Calculated properties

A native Al interstitial (Alᵢ) in alpha-aluminium oxide (space group R3̄c) (charge +1, atom: Al with 3 O at 1.79 to 1.80 Å and 1 Al at 2.18 Å, bonded to the defect's own Al) was studied in HSE06 ΔSCF on r2SCAN geometries (remark: such values missed their lab check, which had only other elements), where its Al 2p core-electron binding energy shift (ΔCEBE) relative to the pristine lattice equals -2.45 eV. Within PBEsol ΔSCF on r2SCAN geometries, an interstitial O atom (Oᵢ) in wurtzite aluminum nitride (space group P6₃mc) (charge -2, atom: Al with 1 O at 1.79 Å and 4 N at 1.96 to 2.01 Å, 1.8 Å from the defect) (remark: such values missed their lab check, which had only other elements) is found to have an Al 2p core-electron binding energy shift (ΔCEBE) relative to the pristine lattice of -1.23 eV.